Simulation summary

Ti₃Zn₂N(001) (space group P4₁32), 8.4 Å thin film by PET-MAD-S 1.6 (machine-learned potential) → surface energy 2.41 J/m2
KLiPdCl₆(112̄0) (space group P312), 6.3 Å thin film by HISS (remark: doubtful: it includes the strain energy of another functional's geometry) → surface energy 0.14 J/m2